Computed values

A (11-20) slab of Li$_{2}$SnN$_{2}$ (P-3m1) (4.9 Å thick layer) was studied in MACE-MPA-0 (machine-learned potential), where its surface energy σ equals 1.37 J/m2.
A (11-20) slab of ordered Ta$_{0.5}$Nb$_{0.5}$P (P-6m2) (5.0 Å thick layer) was studied in DFT-PBE, where its E$_{vac}$ − E$_{F}$ equals 4.39 eV.
Within DFT-PBEsol, CrMoN$_{2}$ (Pmm2) is found to have a unit-cell edge length a of 2.708 Å, a length of lattice vector b of 2.768 Å and a cell length c of 4.762 Å.
Within DFT-PBE, the (0001) surface of MnFe2 (P-3m1) (9.7 Å film) (remark: doubtful) is found to have a nearest-neighbor distance averaged over all atoms of 2.300 Å, a slab thickness d between the centres of the outermost atoms of 8.646 Å and a separation of the closest pair of atoms of 2.172 Å.
Within DFT (LDA), a 2D form of germanium carbide (GeC) (P-6m2) (2-layer slab) (remark: doubtful) is found to have a VBM depth below vacuum of 4.74 eV.
Within DFT-PBE, a (110) film of SrAg2 (about 8 Å thick, with Li for the outermost Ag) (remark: doubtful) is found to have a density of states N(E) averaged over approximately E$_{F}$ ± 0.2 eV of 0.570 states/eV per atom.
Within DFT (r2SCAN), a neutral missing O atom (Va$_{O}$) (3-fold site) in YInV$_{2}$O$_{8}$ (I-4) (24-atom supercell) is found to have a calculated width of the largest electronic gap close to E$_{F}$ of 1.568 eV and a calculated E$_{LUMO}$ − E$_{HOMO}$ of 0.000 eV.
Within DFT-PBEsol, O incorporated on the N sublattice (ON) in Ti$_{2}$Mo$_{2}$CN (I-4m2) (1/5 substitution) is found to have a density of states N(E) averaged over approximately E$_{F}$ ± 0.4 eV of 0.727 states/eV per atom.